{"compound": "gas-phase dissociative electron attachment e⁻ + GeMeI2 → GeI2⁻ + CH3", "method": "CCSD(T)//ωB97X-D3(BJ)", "remark": "not checked against measurements", "thermodynamic threshold (T = 0 K) [eV]": -0.48}
{"compound": "gas-phase electron-impact dissociative ionization e + SnCl₃Br → SnCl₂Br⁺ + Cl + 2e", "method": "B2GP-PLYP-D3(BJ)//ωB97X-D3(BJ)", "remark": "not checked against measurements", "thermodynamic threshold (T = 0 K) [eV]": 11.98}
{"compound": "gas-phase dissociative ionization e⁻ + ZnCl2(py) → ZnCl(py)⁺ + Cl + 2 e⁻", "system": "py: pyridine", "method": "ωB97M-V//ωB97X-D3(BJ)", "remark": "not checked against measurements", "thermodynamic threshold (T = 0 K) [eV]": 10.35}
{"compound": "gas-phase dissociative ionization e⁻ + CoMe(CO)2 → Co(CO)2 + CH3⁺ + 2 e⁻", "method": "CCSD(T)//ωB97X-D3(BJ)", "remark": "not checked against measurements", "thermodynamic threshold (T = 0 K) [eV]": 11.55}
{"compound": "gas-phase dissociative ionization e⁻ + AlH2(OMe) → AlH2⁺ + OCH3 + 2 e⁻", "method": "PBE0-D3(BJ)//ωB97X-D3(BJ)", "remark": "not checked against measurements", "thermodynamic threshold (T = 0 K) [eV]": 11.86}
{"compound": "gas-phase ion-pair dissociation e⁻ + BH₂I → BHI⁺ + H⁻ + e⁻", "method": "ωB97M-V//ωB97X-D3(BJ)", "remark": "not checked against measurements", "thermodynamic threshold (T = 0 K) [eV]": 10.92}
{"compound": "the gas-phase ion-pair formation e⁻ + MoO2(OiPr) → MoO(OiPr)⁺ + O⁻ + e⁻", "method": "PBE0-D3(BJ)//ωB97X-D3(BJ)", "remark": "not checked against measurements", "thermodynamic threshold (T = 0 K) [eV]": 12.31}
{"compound": "GaH + Cl⁻ channel of DEA to gaseous GaHCl", "method": "B2GP-PLYP-D3(BJ)//ωB97X-D3(BJ)", "remark": "not checked against measurements", "thermodynamic threshold (T = 0 K) [eV]": -0.58}
{"compound": "gas-phase dissociative electron attachment e⁻ + InMe3(C2H4) → InMe2(C2H4)⁻ + CH3", "method": "B2GP-PLYP-D3(BJ)//ωB97X-D3(BJ)", "remark": "not checked against measurements", "thermodynamic threshold (T = 0 K) [eV]": 1.82}
{"compound": "gas-phase dissociative electron attachment e⁻ + AsH2(SMe) → AsH(SMe)⁻ + H", "method": "PBE0-D3(BJ)//ωB97X-D3(BJ)", "remark": "not checked against measurements", "thermodynamic threshold (T = 0 K) [eV]": 1.46}
{"compound": "process C₂F₅CH₂OH(g) + e⁻ → CF₃CF₂CH₂O⁺(g, rearranged) + H(g) + 2e⁻", "system": "parent molecule: 2,2,3,3,3-pentafluoro-1-propanol", "method": "ωB97M-V//ωB97X-D3(BJ)", "thermodynamic threshold (T = 0 K) [eV]": 12.23}
{"compound": "IrOCl + Cl⁻ channel of DEA to gaseous IrOCl₂", "method": "PBE0-D3(BJ)//ωB97X-D3(BJ)", "remark": "not checked against measurements", "thermodynamic threshold (T = 0 K) [eV]": -0.34}
{"compound": "the gas-phase dissociative ionization e⁻ + InH3(NCMe) → InH3 + MeCN⁺ + 2 e⁻", "system": "NCMe: acetonitrile", "method": "PBE0-D3(BJ)//ωB97X-D3(BJ)", "remark": "not checked against measurements", "thermodynamic threshold (T = 0 K) [eV]": 12.32}
{"compound": "F atom elimination from PF₄ upon gas-phase electron capture to leave the PF₃⁻ anion", "method": "CCSD(T)//ωB97X-D3(BJ)", "remark": "not checked against measurements", "thermodynamic threshold (T = 0 K) [eV]": 2.77}
{"compound": "gas-phase DEA channel Sn(GeH₃)Cl₃ + e⁻ → SnCl₃⁻ + GeH₃", "method": "r2SCAN-D4//ωB97X-D3(BJ)", "remark": "not checked against measurements", "thermodynamic threshold (T = 0 K) [eV]": -1.50}
{"compound": "the gas-phase dissociative electron attachment e⁻ + CFClI2 → CFI2 + Cl⁻", "method": "CCSD(T)//ωB97X-D3(BJ)", "remark": "not checked against measurements", "thermodynamic threshold (T = 0 K) [eV]": -0.44}